Crystal	Space group	System	Functional	Remark	Result
SrZnC2O6	R-3	-	PBEsol	without LO-TO splitting	highest-frequency Γ mode without LO–TO splitting 1403 cm-1
C4HfNbTaTi	P-1	biaxial ε_∥ = -2.4%, (100) plane	PBEsol	-	atomic volume 10.6 Å³/atom
L21 AlCo2Fe	-	biaxial ε_∥ = +2.4%, (110) plane	EAM (force field)	-	energy relative to the unstrained structure 11.80 meV/atom; average in-plane stress (σ_xx + σ_yy)/2 (tensile > 0) 6.019 GPa
CNb2S MAX phase	-	-	PBEsol	-	ΔH_f -0.94 eV atom⁻¹
AlAs2In3N2	Pmm2	-	OFR2	-	density of states within about 0.2 eV of the Fermi energy 0.166 states/eV per atom
Pb6SSeTe4	Cm	-	PBEsol	-	atomic volume 31.2 Å³/atom
Cd3HgSe4	Pm-3m	-	HSE06	-	calculated electronic band gap 0.00 eV
Al3AsIn4P6	R3m	-	PET-OMat-S (machine-learned potential)	-	elastic constant C44 31.14 GPa; ν_VRH 0.270; empirically predicted hardness H_V 5.373 GPa; v_L (polycrystal) 5.374 km/s; aggregate shear-wave velocity V_S 3.019 km/s; Debye temperature from elastic constants 345.1 K
HfMnPt	I4mm	-	PBEsol	-	atomic volume 16.2 Å³/atom
CdHfN2	I41/amd	-	r2SCAN	-	hole eff. mass (directional harmonic avg.) 0.592 mₑ
TaTi	P4/nmm	-	PBEsol	-	density of states within about 0.2 eV of the Fermi energy 1.793 states/eV per atom; average Fermi velocity 3.368 10⁵ m/s
Te2Se	R3m	-	LDA	-	atomic volume 28.5 Å³/atom
Ga3IrPt12	P4/mmm	-	SevenNet-0 (machine-learned potential)	-	ΔH_f -0.31 eV atom⁻¹
Cd2GeP2Sb2Sn	C2	-	HSE06	-	calculated electronic band gap 0.40 eV
Cu2Mg3P4Pb2	P-3m1	-	r2SCAN	-	mass density 5.594 g/cm³; nearest-neighbor distance averaged over all atoms 2.565 Å; a-axis length 3.911 Å; lattice constant c 16.54 Å; avg. NN distance at the Pb site (7 neighbors) 3.371 Å
CdPb5SeTe5	P3m1	-2.4% (0001) biaxial strain, out-of-plane dimension fixed	PBEsol	doubtful: the gap is so narrow that the bands may be inverted	conduction-band effective mass 0.17 mₑ